Calculated properties

amorphous InGaZnO4 (cooled at 270 K/ps), O atom (bonded to 2 In and 2 Zn at 1.98 to 2.25 Å), defect-free, quenched sample 6
functional: r2SCAN with semicore states
remark: such values missed their lab check; a learned potential made the glass
C_Q (e²qQ/h) of ¹⁷O: -2.41 MHz